Simulation summary

Bi$_{2}$O$_{8}$SiW in Pm, No. 6 was studied in PBE0@PBE, where its calculated E$_{gap}$ equals 3.8 eV.